{"compound": "Fe3Mn2", "space_group": "#12", "system": "(100) surface plane, 17.2 Å film", "method": "DFT-PBEsol", "E_surf [J/m2]": 3.30}
{"compound": "Al5CuAg2", "space_group": "#65", "method": "DFT-r2SCAN", "atomic volume [A^3/atom]": 15.6}